Au4Ba2Cd2CuZn in No. 21 | r2SCAN | min. optical phonon freq. at Γ (imag. as negative) 14.58 cm⁻¹
HgTe3Zn2 in No. 156, shear strain of +1.2% between the [1-100] and [11-20] directions | HSE06 | min. optical phonon freq. at Γ (imag. as negative) 27.58 cm⁻¹